Computed values

RPBE gives LaCu2Si2 (space group #139) (remark: not checked against measurements) a Fermi surface area summed over both spins of 18.9 Å⁻², a mean Fermi velocity of 7.40 ×10⁵ m/s and a density of states at the Fermi level of 0.290 states/(eV atom).